First-principles data

[HSE06 on r2SCAN geometries] zinc(II) sulfide (ZnS) in No. 216, antiphase boundary on (110), after lateral sliding from ideal registry, at −3% strain along the plane normal, accounting for work done against the constant load (remark: not checked against measurements): fault energy = 2619 mJ/m²
[HSE06 on r2SCAN geometries] aluminium arsenide (AlAs) in No. 216, antiphase boundary on (110), after lateral sliding from ideal registry, at −3% strain along the plane normal, accounting for work done against the constant load (remark: not checked against measurements): fault energy = 969 mJ/m²
[PBEsol on r2SCAN geometries] SiC in P63mc, single Shockley stacking fault (4,2) on (0001), 6H polytype, Zhdanov numbers counted towards the Si face, under 3% tensile strain along the plane's normal, counting the work against that constant stress (remark: not checked against measurements): fault energy = 2.8 mJ/m²
[LDA on r2SCAN geometries] Ru in P63/mmc, I1 stacking fault on (0001), under 3% compressive strain along the plane's normal, counting the work against that constant stress (remark: not checked against measurements): fault energy = 448 mJ/m²
[DFT-r2SCAN] InAs in F-43m, extrinsic stacking fault on (111) (remark: not checked against measurements): fault energy = 29.2 mJ/m², fault energy before relaxation = 29.8 mJ/m²
[PBEsol on r2SCAN geometries] AlN in P63mc, inversion domain boundary of the type IDB* on (10-10), with 10×10²⁰ free electrons per cm³ (remark: not checked against measurements): fault energy = 246 mJ/m²
[RPBE on r2SCAN geometries] aluminium (Al) in No. 225, extrinsic stacking fault on (111) (remark: not checked against measurements): fault energy = 113 mJ/m²
[HSE06 on r2SCAN geometries] CdS in P63mc, I1 stacking fault on (0001) (remark: not checked against measurements): fault energy = 5.9 mJ/m²
[DFT-r2SCAN] titanium (Ti) in No. 194, I1 stacking fault on (0001), 2% in-plane biaxial tension (strain) (remark: not checked against measurements): fault energy = 199 mJ/m²
[PBEsol on r2SCAN geometries] Ge in Fd-3m, coherent twin boundary on (111), with 2×10²⁰ free electrons per cm³ (remark: not checked against measurements): fault energy = 32.1 mJ/m²
[PBEsol on r2SCAN geometries] gallium(III) antimonide (GaSb) in No. 216, coherent twin boundary on (111), rotational twin, p-type, carrier concentration 2×10^20 cm^-3 (remark: not checked against measurements): fault energy = 20.9 mJ/m²
[PBEsol on r2SCAN geometries] osmium (Os) in No. 194, I1 stacking fault on (0001) (remark: not checked against measurements): fault energy = 410 mJ/m²
[DFT-r2SCAN] metallic rhodium (Rh) in No. 225, coherent twin boundary on (111), 2% biaxial compressive strain in the plane (remark: not checked against measurements): fault energy = 124 mJ/m²
[PBEsol on r2SCAN geometries] GaP in F-43m, intrinsic stacking fault on (111), with 10×10²⁰ free electrons per cm³ (remark: not checked against measurements): fault energy = 24.9 mJ/m²
[PBEsol on r2SCAN geometries] indium(III) antimonide (InSb) in No. 216, coherent twin boundary on (111), twinned by rotation, not reflection, both in-plane axes shortened by 2% (remark: not checked against measurements): fault energy = 13.6 mJ/m²
[PBEsol on r2SCAN geometries] magnesium metal (Mg) in No. 194, I2 stacking fault on (0001) (remark: not checked against measurements): fault energy = 36.0 mJ/m²
[LDA on r2SCAN geometries] beryllium telluride (BeTe) in No. 216, antiphase boundary on (110) (remark: not checked against measurements): fault energy = 1853 mJ/m²
[DFT-r2SCAN] BAs in F-43m, coherent twin boundary on (111), a rotation twin, with 10×10²⁰ free holes per cm³ (remark: not checked against measurements): fault energy = 14.8 mJ/m²
[RPBE on r2SCAN geometries] iron monoaluminide (FeAl) in No. 221, antiphase boundary on (112), rigid-body shift (1/2)[11-1] (remark: the same calculation in r2SCAN missed its lab check): fault energy = 490 mJ/m²
[DFT-r2SCAN] boron monophosphide (BP) in No. 216, coherent twin boundary on (111), rotation twin (remark: not checked against measurements): fault energy = 18.9 mJ/m², fault energy before relaxation = 26.1 mJ/m²
[LDA on r2SCAN geometries] aluminium antimonide (AlSb) in No. 216, antiphase boundary on (110), ε_⊥ = −3% (tension positive), energies as enthalpies at the resulting constant normal stress (remark: not checked against measurements): fault energy = 430 mJ/m²
[DFT-r2SCAN] GaN in F-43m, shifted antiphase boundary on (110) (remark: not checked against measurements): fault energy = 1298 mJ/m²
[PBEsol on r2SCAN geometries] cadmium metal (Cd) in No. 194, I3 (T2) stacking fault on (0001) (remark: not checked against measurements): fault energy = 59.6 mJ/m²
[PBEsol on r2SCAN geometries] the intrinsic stacking fault on (111) in a random fcc Cu0.5Pd0.5 alloy, without segregation (remark: the same calculation in r2SCAN missed its lab check): fault energy = 85.1 mJ/m²
[PBEsol on r2SCAN geometries] (111) ISF in zb-Ga0.75In0.25Sb (random alloy), in the absence of segregation (remark: the same calculation in r2SCAN missed its lab check): fault energy = 41.0 mJ/m²
[DFT-r2SCAN] NiGa intermetallic in No. 221, antiphase boundary on (110), 1/2[1-11] shift, after a sideways translation away from the ideal geometry (remark: this method missed its lab check): fault energy = 222 mJ/m²
[HSE06 on r2SCAN geometries] indium(III) nitride (InN) in No. 186, I2 stacking fault on (0001), ε_⊥ = −3% (tension positive), energies as enthalpies at the resulting constant normal stress (remark: not checked against measurements): fault energy = 140 mJ/m²
[RPBE on r2SCAN geometries] platinum (Pt) in No. 225, intrinsic stacking fault on (111), 2% in-plane biaxial tension (strain) (remark: not checked against measurements): fault energy = 335 mJ/m²
[PBEsol on r2SCAN geometries] boron nitride (BN) in No. 186, I3 (T2) stacking fault on (0001) (remark: not checked against measurements): fault energy = -231 mJ/m²
[LDA on r2SCAN geometries] indium(III) phosphide (InP) in No. 216, antiphase boundary on (112), laterally translated relative to the ideal structure, mean value for the two inequivalent boundaries (remark: not checked against measurements; the two boundaries charge each other, so it depends on their spacing): fault energy = 598 mJ/m²
[DFT-r2SCAN] cadmium(II) telluride (CdTe) in No. 216, antiphase boundary on (110), slid off the ideal structure parallel to the fault plane, biaxially compressed by 2% in that plane (remark: not checked against measurements): fault energy = 1021 mJ/m²
[LDA on r2SCAN geometries] Re in P63/mmc, I2 stacking fault on (0001), under 2% compressive biaxial strain in the plane (remark: not checked against measurements): fault energy = 236 mJ/m²